DFT results

lanthanum nickel iron oxide (La2NiFeO6) [P2_1/c] / r2SCAN+U / highest magnetic moment on any atom 3.73 μ_B / μ0M 0.59 T / unsigned degree of spin polarisation at EF 100 % / energy gain of the FM state over the most stable alternative spin configuration 12 meV per magnetic atom
chromium sulfide (CrS) [P4_2/mmc] / r2SCAN+rVV10 / highest magnetic moment on any atom 3.28 μ_B / μ0M 0.00 T / energy gain of the FM state over the most stable alternative spin configuration -33.1 meV per magnetic atom [lab value: CrS (C2/c): ordered moment 3.4 μB (for Cr, 77 K)]
uranium technetium carbide (UTc2C2) [P-3m1] / DFT-r2SCAN (remark: the magnetic order is undecided) / highest magnetic moment on any atom 1.27 μ_B / μ0M 0.30 T / unsigned degree of spin polarisation at EF 33 % / energy gain of the FM state over the most stable alternative spin configuration 2 meV per magnetic atom
RbKFe4S6 [Amm2] / DFT-r2SCAN / highest magnetic moment on any atom 3.08 μ_B / μ0M 0.00 T / energy gain of the FM state over the most stable alternative spin configuration -636 meV per magnetic atom
potassium titanium telluride (K6TiTe4) [P4_2/nmc] / DFT-r2SCAN (remark: the magnetic order is undecided) / highest magnetic moment on any atom 1.65 μ_B / μ0M 0.05 T / energy gain of the FM state over the most stable alternative spin configuration 0.0 meV per magnetic atom
nickel titanium telluride (NiTi3Te6) [P-31c] / DFT-r2SCAN / highest magnetic moment on any atom 0.75 μ_B / μ0M 0.01 T / unsigned degree of spin polarisation at EF 55 %
rubidium ytterbium fluoride (RbYbF3) [Pm-3m] / DFT-PBE / highest magnetic moment on any atom 0.12 μ_B / μ0M 0.01 T / unsigned degree of spin polarisation at EF 90 % / energy gain of the FM state over the most stable alternative spin configuration 3 meV per magnetic atom
nickel fluoride (NiF3) [P6/mmm] / r2SCAN+U / highest magnetic moment on any atom 1.14 μ_B / μ0M 0.21 T / unsigned degree of spin polarisation at EF 100 % / energy gain of the FM state over the most stable alternative spin configuration 15 meV per magnetic atom
Eu3BrCl5 [P3m1] / r2SCAN+rVV10 / highest magnetic moment on any atom 6.90 μ_B / μ0M 0.97 T / energy gain of the FM state over the most stable alternative spin configuration 1 meV per magnetic atom
intermetallic LuMnPt [P-62m] / DFT-r2SCAN / highest magnetic moment on any atom 4.03 μ_B / μ0M 0.00 T / unsigned degree of spin polarisation at EF 0.0 % / energy gain of the FM state over the most stable alternative spin configuration -81.8 meV per magnetic atom
sodium magnesium manganese oxide (Na3MgMnO5) [Cm] / DFT-r2SCAN / highest magnetic moment on any atom 2.10 μ_B / μ0M 0.21 T / energy gain of the FM state over the most stable alternative spin configuration 7 meV per magnetic atom
magnesium manganese oxide (Mg2MnO3) [P-3m1] / r2SCAN+U / highest magnetic moment on any atom 4.22 μ_B / μ0M 0.00 T / energy gain of the FM state over the most stable alternative spin configuration -72 meV per magnetic atom